Formula  Symmetry  System  Method  Remark  Result
Ga4SbAs3  P-43m  -  DFT-LDA  -  average distance from each atom to its closest neighbor 2.467 Å; cell length a 5.728 Å; mean interatomic distance between antimony and its 4 nearest neighbouring atoms 2.564 Å; mean interatomic distance between arsenic and its 4 nearest neighbouring atoms 2.453 Å
GaInO₃  #148  (0001) surface, 18.8 Å film  DFT (PBEsol)  -  average distance from each atom to its closest neighbor 1.986 Å; film thickness measured between the outermost atomic centers 16.70 Å; shortest interatomic contact 1.919 Å
Hf2W2N5  C2/m  (010) surface, 4.3 Å film  DFT (PBEsol)  -  average distance from each atom to its closest neighbor 2.047 Å; film thickness measured between the outermost atomic centers 2.455 Å; shortest interatomic contact 2.022 Å
rock-salt titanium carbide  -  (001) surface, 10.7 Å film  DFT (PBEsol)  -  average distance from each atom to its closest neighbor 2.110 Å; film thickness measured between the outermost atomic centers 8.658 Å; shortest interatomic contact 2.066 Å
MoW₂  #65  (100) surface, 9.0 Å film  DFT (PBE)  -  average distance from each atom to its closest neighbor 2.687 Å; film thickness measured between the outermost atomic centers 6.623 Å; shortest interatomic contact 2.675 Å
SnHfSe₄  #10  nanosheet, 2 layers  PBE+D3(BJ)  -  average distance from each atom to its closest neighbor 2.686 Å; distance between the outermost atomic planes 9.326 Å; average interlayer distance d 6.129 Å
HfZrO4  C2/m  (100) surface, 17.7 Å film  DFT (PBE)  doubtful: the cells may differ in a second way, such as a distortion that only some of them made, so their differences needn't come from the stated change  average distance from each atom to its closest neighbor 2.069 Å; film thickness measured between the outermost atomic centers 16.73 Å; shortest interatomic contact 2.040 Å
Cd₂AsPO₆  -  nanosheet  DFT (PBEsol)  -  average distance from each atom to its closest neighbor 1.782 Å; distance between the outermost atomic planes 2.866 Å; cell length a 5.371 Å; mean interatomic distance between phosphorus and its 3 nearest neighbouring atoms 1.555 Å; mean interatomic distance between arsenic and its 3 nearest neighbouring atoms 1.740 Å
ordered LiTa₀.₅Nb₀.₅O₃  #38  (010) surface, 9.8 Å film  DFT (PBEsol)  -  average distance from each atom to its closest neighbor 1.883 Å; film thickness measured between the outermost atomic centers 9.142 Å; shortest interatomic contact 1.763 Å
BaMoS3  P63/mmc  (10-10) surface, 17.3 Å film  DFT (PBEsol)  -  average distance from each atom to its closest neighbor 2.580 Å; film thickness measured between the outermost atomic centers 15.42 Å; shortest interatomic contact 2.412 Å
Cr2In  I4/mmm  (100) surface, 9.0 Å film  r2SCAN meta-GGA  -  average distance from each atom to its closest neighbor 2.360 Å; film thickness measured between the outermost atomic centers 8.300 Å; shortest interatomic contact 2.118 Å
Ga4Te2SeS  Cm  sheet, 1 layer  PBE+D3(BJ)  -  average distance from each atom to its closest neighbor 2.482 Å; distance between the outermost atomic planes 5.215 Å; cell length a 3.896 Å; lattice parameter b 6.693 Å
GeSi₄C  #44  (010) surface, 5.5 Å film  DFT (PBEsol)  -  average distance from each atom to its closest neighbor 2.118 Å; film thickness measured between the outermost atomic centers 4.574 Å; shortest interatomic contact 1.878 Å
ZnK₄P₂  #166  (112̄0) surface, 5.6 Å film  DFT (PBEsol)  -  average distance from each atom to its closest neighbor 2.721 Å; film thickness measured between the outermost atomic centers 3.429 Å; shortest interatomic contact 2.190 Å
β-indium monoselenide  #194  nanosheet, 2 layers  PBE+D3(BJ)  -  average distance from each atom to its closest neighbor 2.655 Å; distance between the outermost atomic planes 13.77 Å; average interlayer distance d 8.392 Å
KMo2AgC2  P-6m2  (11-20) surface, 6.2 Å film  DFT (PBEsol)  -  average distance from each atom to its closest neighbor 2.243 Å; film thickness measured between the outermost atomic centers 6.345 Å; shortest interatomic contact 1.880 Å
ZrSeTe  #156  nanosheet, 4 layers  PBE+D3(BJ)  -  average distance from each atom to its closest neighbor 2.747 Å; distance between the outermost atomic planes 22.45 Å; average interlayer distance d 6.339 Å
Hf₃CN₂  #164  (101̄0) surface, 5.6 Å film  DFT (PBE)  -  average distance from each atom to its closest neighbor 2.078 Å; film thickness measured between the outermost atomic centers 4.219 Å; shortest interatomic contact 2.029 Å
ZnPdTi₂  #99  (110) surface, 6.8 Å film  DFT (PBE)  -  average distance from each atom to its closest neighbor 2.636 Å; film thickness measured between the outermost atomic centers 4.921 Å; shortest interatomic contact 2.595 Å
PdPtSi  #189  (101̄0) surface, 5.6 Å film  DFT (PBE)  -  average distance from each atom to its closest neighbor 2.406 Å; film thickness measured between the outermost atomic centers 4.162 Å; shortest interatomic contact 2.349 Å
NiAs-type CrTe  P63/mmc  (10-10) surface, 3.5 Å film  DFT (PBEsol)  -  average distance from each atom to its closest neighbor 2.765 Å; film thickness measured between the outermost atomic centers 2.239 Å; shortest interatomic contact 2.765 Å
MoW₂Si₆  -  (001)-oriented film, about 10 Å thick ({100} on the underlying tetragonal axes), with Hf for the outermost W  DFT (PBE)  -  average distance from each atom to its closest neighbor 2.565 Å; distance between the outermost atomic planes 8.438 Å; shortest interatomic distance between a substituted site and the remainder of the film 2.739 Å
ordered PbSe₀.₇₅Te₀.₂₅  #12  (100) surface, 21.4 Å film  DFT (PBEsol)  -  average distance from each atom to its closest neighbor 2.946 Å; film thickness measured between the outermost atomic centers 21.16 Å; shortest interatomic contact 2.732 Å
potassium bismuth sulfide  -  (112̄0)-oriented film, about 10 Å thick, with Ag for the outermost K  DFT (PBEsol)  -  average distance from each atom to its closest neighbor 2.682 Å; distance between the outermost atomic planes 7.990 Å; shortest interatomic distance between a substituted site and the remainder of the film 2.515 Å